{"compound": "isolated Ir adatom at the A step of stepped Rh(111) (square microfacet)", "method": "transition-state theory on RPBE with PBEsol's prefactor", "remark": "the same calculation in r2SCAN+rVV10 missed its lab check on barriers; the adatom is metastable, as it's lower once it enters or rearranges the surface; the prefactor is assumed, and may be tenfold off", "rate per path of descending the step by exchange (25 °C) [s⁻¹]": 1.4e+09, "rate per path of descending the step by exchange (100 °C) [s⁻¹]": 6.2e+09, "rate per path of descending the step by exchange (250 °C) [s⁻¹]": 3.4e+10, "rate per path of descending the step by exchange (400 °C) [s⁻¹]": 8.6e+10}
{"compound": "single Cu adatom at an Mg-substituted A-type step of Cu(111), with every second edge atom replaced by Mg", "method": "transition-state theory on r2SCAN+rVV10", "remark": "this method missed its lab check on barriers; the adatom is metastable, as it's lower once it enters or rearranges the surface; the added element's arrangement is assumed; the prefactor is assumed, and may be tenfold off", "rate per path of descending the step by exchange (25 °C) [s⁻¹]": 1.6e+07, "rate per path of descending the step by exchange (100 °C) [s⁻¹]": 1.7e+08, "rate per path of descending the step by exchange (250 °C) [s⁻¹]": 2.5e+09, "rate per path of descending the step by exchange (400 °C) [s⁻¹]": 1.1e+10}
{"compound": "a single Ni adatom at an A step (with a square microfacet) of Co(0001)", "method": "transition-state theory on RPBE", "remark": "the same calculation in r2SCAN+rVV10 missed its lab check on barriers; the prefactor is assumed, and may be tenfold off", "rate per path of descending the step by exchange (25 °C) [s⁻¹]": 130000, "rate per path of descending the step by exchange (100 °C) [s⁻¹]": 3.7e+06, "rate per path of descending the step by exchange (250 °C) [s⁻¹]": 1.8e+08, "rate per path of descending the step by exchange (400 °C) [s⁻¹]": 1.5e+09}